First-principles data

When a (100)-oriented In2AlN3 surface [Cmc21, No. 36] (t_film = 10.2 Å) is calculated with DFT (PBEsol), the mean distance to the nearest neighbour is 1.965 Å, the distance between the film's outermost nuclei is 8.287 Å and the shortest distance between two atoms is 1.877 Å.
We ran DFT (PBEsol) on a (110)-oriented WMo surface [Cmme, No. 67] (t_film = 6.4 Å) and found that its mean distance to the nearest neighbour is 2.597 Å, its distance between the film's outermost nuclei is 4.842 Å and its shortest distance between two atoms is 2.554 Å.
When a (001)-oriented bcc Ta surface (t_film = 10.0 Å) is calculated with DFT (PBE), the mean distance to the nearest neighbour is 2.797 Å, the distance between the film's outermost nuclei is 7.940 Å and the shortest distance between two atoms is 2.765 Å.
When a (11-20)-oriented In2Ga2AlAs5 surface [R3m, No. 160] (t_film = 6.3 Å) is calculated with DFT (PBE), the mean distance to the nearest neighbour is 2.531 Å, the distance between the film's outermost nuclei is 4.957 Å and the shortest distance between two atoms is 2.452 Å.
When a (101)-oriented AlIn surface [P4/mmm, No. 123] (t_film = 10.3 Å) is calculated with DFT (PBE), the mean distance to the nearest neighbour is 2.921 Å, the distance between the film's outermost nuclei is 8.066 Å and the shortest distance between two atoms is 2.764 Å.
We ran DFT (PBEsol) on a (11-20)-oriented MnCoSn surface [P63/mmc, No. 194] (t_film = 8.6 Å) and found that its mean distance to the nearest neighbour is 2.518 Å, its distance between the film's outermost nuclei is 7.509 Å and its shortest distance between two atoms is 2.495 Å.
When a (101)-oriented LuBa2Cu3O6 surface [P4/mmm, No. 123] (t_film = 3.6 Å) is calculated with r2SCAN meta-GGA, the mean distance to the nearest neighbour is 1.995 Å, the distance between the film's outermost nuclei is 2.397 Å and the shortest distance between two atoms is 1.744 Å.
When a (101)-oriented CoNiSi4 surface [P4/mmm, No. 123] (t_film = 9.2 Å) is calculated with DFT (PBEsol), the mean distance to the nearest neighbour is 2.288 Å, the distance between the film's outermost nuclei is 7.616 Å and the shortest distance between two atoms is 2.261 Å.
When a (110)-oriented TiAgAl2 surface [P4/mmm, No. 123] (t_film = 4.1 Å) is calculated with DFT (PBEsol), the mean distance to the nearest neighbour is 2.705 Å, the distance between the film's outermost nuclei is 2.455 Å and the shortest distance between two atoms is 2.696 Å.
When a (11-20)-oriented TaNbC2 surface [P-6m2, No. 187] (t_film = 6.1 Å) is calculated with DFT (PBEsol), the mean distance to the nearest neighbour is 2.099 Å, the distance between the film's outermost nuclei is 4.415 Å and the shortest distance between two atoms is 2.024 Å.
We ran DFT-LDA on a (110)-oriented HfTi2N2O surface [I4mm, No. 107] (t_film = 4.3 Å) and found that its mean distance to the nearest neighbour is 2.076 Å, its distance between the film's outermost nuclei is 2.412 Å and its shortest distance between two atoms is 2.022 Å.
We ran DFT (PBE) on a (001)-oriented slab of AuGa (thickness ~10 Å, Al replacing the outermost Ga atoms) and found that its mean distance to the nearest neighbour is 2.617 Å, its height between the outermost atoms is 8.121 Å and its distance from a replaced site to the nearest atom of the rest of the film is 2.543 Å.
We ran DFT (PBE) on a (11-20)-oriented WSiC2 surface [P3m1, No. 156] (t_film = 9.3 Å) and found that its mean distance to the nearest neighbour is 1.907 Å, its distance between the film's outermost nuclei is 8.006 Å and its shortest distance between two atoms is 1.818 Å.
We ran DFT (PBE) on a (111)-oriented pyrite-type MgTe2 surface (t_film = 12.3 Å) and found that its mean distance to the nearest neighbour is 2.827 Å, its distance between the film's outermost nuclei is 11.76 Å and its shortest distance between two atoms is 2.742 Å.
We ran DFT (PBEsol) on a (010)-oriented Ge2N2O surface [Cc, No. 9] (t_film = 10.8 Å) and found that its mean distance to the nearest neighbour is 1.797 Å, its distance between the film's outermost nuclei is 9.867 Å and its shortest distance between two atoms is 1.734 Å.
When a (10-10)-oriented Au3CuSn4 surface [P-3m1, No. 164] (t_film = 7.4 Å) is calculated with DFT (PBEsol), the mean distance to the nearest neighbour is 2.681 Å, the distance between the film's outermost nuclei is 5.863 Å and the shortest distance between two atoms is 2.599 Å.